Calculated properties

optB88-vdW//rev-vdW-DF2 run on reaction Mo(C6H6)* → Mo* + C6H6* on Si-terminated hexagonal MoSi2(10-11) (remark: the same calculation in rev-vdW-DF2 missed its lab check; the saddle has no imaginary mode on a rigid slab; a much lower path may exist; DFT didn't follow the whole path) finished: activation energy from the adsorbed reactant = 2.85 eV